Computed values

TM run on (112̄0) Hf1 N4 Ti2 Zr1 surface (R3̄m, no. 166), thickness t = 7.8 Å (remark: doubtful: it includes the strain energy of another functional's geometry) finished: surface energy = 3.09 J/m2
HSE run on (100) Br1 Cl2 Rb1 Sr1 surface (P4/mbm, no. 127), thickness t = 11.4 Å finished: surface energy = 0.22 J/m2
HSE12s run on (110) Ag3 Cu7 surface (P4/mmm, no. 123), thickness t = 8.0 Å (remark: doubtful: it includes the strain energy of another functional's geometry) finished: surface energy = 1.03 J/m2
GGA-PBEsol run on B3P2As (P3m1), (11-20) surface, 6.5 Å film finished: surface energy = 1.94 J/m2
SevenNet-l3i5 (machine-learned potential) run on Y2ZnAl (P4/mmm), (110) surface, 7.5 Å film finished: surface energy = 0.79 J/m2
r²SCAN run on (110) Ca1 Ge1 Sr1 surface (F4̄3m, no. 216), thickness t = 10.4 Å finished: surface energy = 0.68 J/m2
r²SCAN run on (100) Fe3 Pd2 Rh1 surface (Cmmm, no. 65), thickness t = 3.8 Å (remark: doubtful: it includes the strain energy of another functional's geometry) finished: surface energy = 1.99 J/m2
r²SCAN run on (100) ordered Sn₀.₅Ge₃.₅C surface (I4̄m2, no. 119), thickness t = 3.7 Å finished: surface energy = 0.68 J/m2
GGA-PBEsol run on (001) germanium oxide surface (C2/m, no. 12), thickness t = 10.6 Å finished: surface energy = 0.61 J/m2
HSE12 run on (110) Co4 Mn1 surface (I4/m, no. 87), thickness t = 11.6 Å (remark: doubtful: it includes the strain energy of another functional's geometry) finished: surface energy = 1.86 J/m2
HSE run on (110) Nb1 Sn1 Ti2 surface (Ama2, no. 40), thickness t = 4.3 Å (remark: doubtful: it includes the strain energy of another functional's geometry) finished: surface energy = 1.81 J/m2
HSE12 run on (100) ordered In₀.₈Al₀.₂N surface (I4̄m2, no. 119), thickness t = 5.1 Å (remark: doubtful: it includes the strain energy of another functional's geometry) finished: surface energy = 1.70 J/m2
GGA-PBEsol run on (001) F1 Ga1 Mo1 O4 surface (P4/nmm, no. 129), thickness t = 8.0 Å finished: surface energy = 0.24 J/m2
PET-OMat-S (machine-learned potential) run on (100) Ag1 Ir1 Mo1 W1 surface (Pmma, no. 51), thickness t = 8.9 Å finished: surface energy = 1.86 J/m2
r²SCAN run on (100) Ge1 Ni1 Zr1 surface (Pnma, no. 62), thickness t = 6.5 Å finished: surface energy = 2.21 J/m2
PET-OMat-S (machine-learned potential) run on (100) ordered In₀.₆Al₀.₄Sb surface (Imm2, no. 44), thickness t = 6.8 Å finished: surface energy = 0.43 J/m2
LDA run on (112̄0) Pd2 Te3 surface (R3̄, no. 148), thickness t = 10.6 Å (remark: doubtful: it includes the strain energy of another functional's geometry) finished: surface energy = 0.70 J/m2
PET-MAD-S 1.6 (machine-learned potential) run on (100) Cu1 Pt1 Zr4 surface (I422, no. 97), thickness t = 13.3 Å finished: surface energy = 1.90 J/m2
HISS run on (100) Ge1 Te2 Y3 surface (Immm, no. 71), thickness t = 6.3 Å (remark: doubtful: it includes the strain energy of another functional's geometry) finished: surface energy = 1.18 J/m2
r²SCAN run on (100) La1 Mg1 Pd2 Zn1 surface (I4̄m2, no. 119), thickness t = 4.0 Å finished: surface energy = 1.08 J/m2
GGA-PBEsol run on BeZn2SSe2 (Imm2), (100) surface, 5.7 Å film finished: surface energy = 0.49 J/m2
TM run on K2PtCl6-type potassium hexachlorotitanate(IV), (111) surface, thickness t = 16.9 Å (remark: doubtful: it includes the strain energy of another functional's geometry) finished: surface energy = 0.10 J/m2
HISS+SOC run on CdZn2Se2Te (P3m1), (11-20) surface, 4.2 Å film (remark: doubtful: it includes the strain energy of another functional's geometry) finished: surface energy = 0.25 J/m2
HSEsol run on (110) platinum digermanide surface (Pnnm, no. 58), thickness t = 8.5 Å (remark: doubtful: it includes the strain energy of another functional's geometry) finished: surface energy = 1.15 J/m2